Simulation summary

We ran rev-vdW-DF2//r2SCAN+rVV10 on a neutral Ga atom on Ge's site in clean Ge(001)-2×1 with −3.0% in-plane biaxial strain (surface supercell of 1.20 nm²) (remark: r2SCAN+rVV10 missed its lab check) and found that its segregation energy from layer 9 to the surface layer, negative if favorable is -0.33 eV, its E_seg, 9th → 2nd layer (negative if favorable) is 0.02 eV, its E(layer 3, between dimer rows) − E(layer 9) is -0.09 eV, its segregation energy from the ninth to the third atomic layer (under a dimer row), negative if favourable is -0.03 eV, its segregation energy from the ninth to the fourth atomic layer (between the dimer rows), negative if favourable is -0.03 eV and its ΔE_seg (L9 → L4, sub-dimer-row site), <0 favourable is 0.05 eV.

We ran rev-vdW-DF2//r2SCAN+rVV10 on a neutral Si atom on C's site in H-covered diamond(001)-2×1 (1.01 nm² cell) (remark: r2SCAN+rVV10 missed its lab check) and found that its segregation energy from layer 9 to the surface layer, negative if favorable is -3.14 eV, its E_seg, 9th → 2nd layer (negative if favorable) is -2.00 eV, its E(layer 3, between dimer rows) − E(layer 9) is -1.80 eV, its segregation energy from the ninth to the third atomic layer (under a dimer row), negative if favourable is 0.20 eV, its segregation energy from the ninth to the fourth atomic layer (between the dimer rows), negative if favourable is -1.03 eV and its ΔE_seg (L9 → L4, sub-dimer-row site), <0 favourable is 0.75 eV.

When a neutral Sb atom on Si's site in (2×1) phase of H-capped Si(001) (simulation cell of area 2.36 nm²) is calculated with HSE06-D3(BJ)//r2SCAN+rVV10 (remark: r2SCAN+rVV10 missed its lab check; a state is metallic, and so sensitive to the k-mesh; its electronic state is in doubt), the segregation energy from the ninth atomic layer to the top atomic layer (negative if favourable) is 0.42 eV, the energy to move the atom from the ninth to the second atomic layer, negative if favourable is -0.03 eV, the ΔE_seg, 9th-to-3rd-layer inter-row site, negative = favorable is -0.01 eV, the segregation energy from the ninth atomic layer to the third atomic layer (under a dimer row), negative if favorable is 0.12 eV, the segregation energy from the ninth atomic layer to the fourth atomic layer (between the dimer rows), negative if favorable is -0.04 eV and the segregation energy L9 → L4 (under a dimer row), negative if segregation is favoured is 0.16 eV.

When a neutral Pb atom on Si's site in hydrogen-covered silicon (001)-2×1 surface with its in-plane lattice parameter changed by +1.5% (surface supercell of 2.44 nm²) is calculated with HSE06-D3(BJ)//r2SCAN+rVV10 (remark: r2SCAN+rVV10 missed its lab check), the segregation energy from layer 9 to the surface layer, negative if favorable is 0.01 eV, the E_seg, 9th → 2nd layer (negative if favorable) is -0.21 eV, the E(layer 3, between dimer rows) − E(layer 9) is -0.34 eV, the segregation energy from the ninth to the third atomic layer (under a dimer row), negative if favourable is 0.17 eV, the segregation energy from the ninth to the fourth atomic layer (between the dimer rows), negative if favourable is -0.24 eV and the ΔE_seg (L9 → L4, sub-dimer-row site), <0 favourable is 0.22 eV.

When a neutral Te atom on Si's site in clean Si(001)-2×1 with +1.5% in-plane biaxial strain (surface supercell of 2.44 nm²) is calculated with rev-vdW-DF2//r2SCAN+rVV10 (remark: r2SCAN+rVV10 missed its lab check; includes a rearrangement of the surface; its electronic state is in doubt; may include the trapping of the dopant's carrier), the segregation energy from layer 9 to the surface layer, negative if favorable is -3.04 eV and the ΔE_seg (L9 → L4, sub-dimer-row site), <0 favourable is -1.33 eV.

When a neutral Ga atom on Si's site in bromine-passivated silicon (001) surface with 2×1 periodicity (surface supercell of 2.36 nm²) is calculated with RPBE//r2SCAN+rVV10 (remark: r2SCAN+rVV10 missed its lab check), the segregation energy from layer 9 to the surface layer, negative if favorable is -0.32 eV, the E_seg, 9th → 2nd layer (negative if favorable) is -0.09 eV, the E(layer 3, between dimer rows) − E(layer 9) is -0.21 eV, the segregation energy from the ninth to the third atomic layer (under a dimer row), negative if favourable is 0.06 eV, the segregation energy from the ninth to the fourth atomic layer (between the dimer rows), negative if favourable is -0.13 eV and the ΔE_seg (L9 → L4, sub-dimer-row site), <0 favourable is 0.07 eV.